Calculated properties

Q: What does r2SCAN give for a Zn atom (bonded to 5 O at 1.89 to 2.20 Å) in a-InGaZnO4 model prepared by cooling at 270 K/ps (defect-free, quenched sample 7) (remark: such values missed their lab check; a learned potential made the glass)?
A: The ⁶⁷Zn quadrupolar coupling constant C_Q is -6.5 MHz and the quadrupolar asymmetry is 0.48.

Task: estimate the r2SCAN result for an O atom (bonded to 1 In, 1 Ga and 1 Zn; to 1 In, 1 Ga and 2 Zn without the defect; 3.20 Å from the defect) at an O vacancy holding one H (charge -1; as H on metal; the missing O was bonded to 1 In, 1 Ga and 2 Zn; nearest metals Zn at 1.6 Å, In at 2.0 Å, In at 2.2 Å, Zn at 2.3 Å and Ga at 3.0 Å) in amorphous In-Ga-Zn oxide (In:Ga:Zn = 4:2:3) (remark: such values missed their lab check; a learned potential made the glass; it may ionize in a larger cell; metals trap two of the electrons, and in HSE06 such forms are almost never as stable as charge +1).
Answer: C_Q(¹⁷O) 3.29 MHz and quadrupolar asymmetry 0.57